First-principles data

| Formula | Symmetry | Method | Result |
|---|---|---|---|
| Na2Ag2CaCl6 | C2/m | r2SCAN+rVV10 | mean Bader charge on sodium atoms 0.88 e; mean Bader charge on silver atoms 0.62 e; mean Bader charge on calcium atoms 1.59 e; mean Bader charge on chlorine atoms -0.76 e |
| C₆H₄BrNO | No. 14 | r2SCAN+rVV10 | splitting of the top two valence bands 0.00 eV |
| Ga₂Mn₂Mg | No. 127 | r2SCAN meta-GGA | 3d-projected electron count per Mn site in the occupied bands 5.7; DOS-weighted average of E − E_F over occupied Mn 3d states -3.10 eV; 4s-projected electron count per Ga site in the occupied bands 1.2; DOS-weighted average of E − E_F over occupied Ga 4s states -7.36 eV; 4p-projected electron count per Ga site in the occupied bands 2.8; DOS-weighted average of E − E_F over occupied Ga 4p states -3.70 eV |
| AgSrTe₂S₄ | No. 121 | r2SCAN meta-GGA | formation energy per atom -0.55 eV atom⁻¹ |